DFT results

Q: What does r2SCAN on HSE06 geometries give for the tantalum–yttrium complex (Ta<sub>Hf</sub>–Y<sub>Hf</sub>) in HfO<sub>2</sub> [Pca2<sub>1</sub>] (charge +1, spin 1/2, about C1 symmetry, nucleus: Hf with 7 O at 2.05 to 2.21 Å, 2.15 Å from the atom with the most spin) (remark: the electron may be partly the host's own; the isotropic part lacks core polarization)?
A: The isotropic ¹⁷⁷Hf hyperfine coupling a is -19.2 MHz and the axial ¹⁷⁷Hf hyperfine coupling b (A∥ = a + 2b) is 0.58 MHz.